Computed values

Calculations on a-Ge₁₇As₂₂Se₂₄S₃₇ (at.%) with r²SCAN with HSE06's shift (remark: a learned potential made the glass; this method failed a lab check: Tauc gap, between like materials) yield a calculated optical band gap (Tauc) of 1.95 eV.
With DFT-r2SCAN, we obtain for a-HfO₂–Ta₂O₅–Al₂O₃ (91.9 mol% HfO₂, 5.4 mol% Ta₂O₅, 2.7 mol% Al₂O₃) (remark: a learned potential made the glass) a static relative permittivity εr of 17.7.